| Compound | Symmetry | System | Functional | V/N [Å3/atom] |
|---|---|---|---|---|
| orthorhombic CoWP | Pnma | under biaxial strain of +1.2% in the (001) plane | PET-OMat-S (machine-learned potential) | 12.4 |
| rhombohedral GeSi₃ | R3̄m | - | r2SCAN | 22.1 |